| Compound | Symmetry | Case | Theory | Remark | Highest zone-center phonon frequency [cm⁻¹] |
|---|---|---|---|---|---|
| Mn₂Na₂NiO₆ | R3 | - | PET-OMat-S+D3(BJ) (machine-learned potential) | without LO-TO splitting | 595 |
| Sn₂InPd₄Sb | I4/mmm | - | PET-OMat-S (machine-learned potential) | without LO-TO splitting | 157 |
| Ge10SiC | Cm | - | PET-OMAD-S (machine-learned potential) | without LO-TO splitting | 541 |
| ScAs3Se4Te2 | Cm | - | PET-OMat-S+D3(BJ) (machine-learned potential) | without LO-TO splitting | 263 |
| Ni7Zn3 | C2/m | - | MACE-MPA-0 (machine-learned potential) | without LO-TO splitting | 253 |
| NiCo₆Fe₂La₃ | R3̄m | - | PET-OMat-S (machine-learned potential) | without LO-TO splitting | 251 |
| NiPd₂Fe₃ | Imma | - | PBEsol | without LO-TO splitting | 270 |
| C₄H₁₄I₂CoN₂O₆ | P2₁/c | - | PBEsol | without LO-TO splitting | 3427 |
| Ni₈Pt₂Fe | C2/m | - | EAM (force field) | without LO-TO splitting | 296 |
| Zn₃Cd₄S₆Se | R3m | - | Stillinger-Weber (force field) | without LO-TO splitting | 445 |
| ordered PdCoSi₀.₇₅Ge₀.₂₅ | I4mm | - | PET-OMat-S (machine-learned potential) | without LO-TO splitting | 411 |
| Ru₂BaSbP | I4mm | - | HSE06 | without LO-TO splitting | 368 |
| Ba2Sc2Sn2O | I4/mmm | - | MACE-MPA-0 (machine-learned potential) | without LO-TO splitting | 312 |
| C₈H₁₂O₄ | P1̄ | P = 6 GPa | PET-OMat-S+D3(BJ) (machine-learned potential) | without LO-TO splitting | 3453 |
| PdAu3Sb6 | P3m1 | - | MACE-MPA-0 (machine-learned potential) | without LO-TO splitting | 128 |
| HgKTe | C2/m | - | PBEsol | without LO-TO splitting | 133 |
| In2MnSn2S6 | C2/m | - | MACE-MPA-0 (machine-learned potential) | without LO-TO splitting | 284 |
| GaLu₄Mg₃ | P4/mmm | - | PET-OMAD-S (machine-learned potential) | without LO-TO splitting | 228 |
| Ca2ScAuS6 | Fm-3m | - | PET-OMat-S (machine-learned potential) | without LO-TO splitting | 408 |
| Zn₅Ag | P4/mmm | - | PET-OMAD-S (machine-learned potential) | without LO-TO splitting | 197 |
| ordered Na₁.₅Rb₀.₅KBi | P3m1 | - | PET-MAD-S 1.6 (machine-learned potential) | without LO-TO splitting | 174 |
| ordered MoS₀.₅Se₁.₅ | P3m1 | +3% biaxial (0001) strain at constant perpendicular cell length | rev-vdW-DF2 | without LO-TO splitting | 409 |
| NbRuN | P4/nmm | - | BEEF-vdW | without LO-TO splitting | 543 |
| CoV₇ | I4/mmm | - | PBEsol | without LO-TO splitting | 314 |